Computed values

compound  case  theory  remark  initial-state O 1s binding-energy shift (relative to its element's mean in the defect-free film) [eV]  initial-state O 1s binding-energy shift (relative to the same atom without the defect) [eV]
InGaZnO₄ quenched into the amorphous state at 270 K ps⁻¹  O atom (bonded to 1 In and 3 Ga; 2.94 Å from the defect) at interstitial H (charge -1; as H on metal; nearest metals Ga at 1.7 Å, In at 2.3 Å, Ga at 2.5 Å, Ga at 2.6 Å and Zn at 3.1 Å)  r2SCAN meta-GGA  not checked against measurements; a learned potential made the glass; usually not the lowest form at this charge; without the cell's charged background, about 0.2 eV higher per unit of positive charge; with the core hole its sign may differ  0.28  -0.03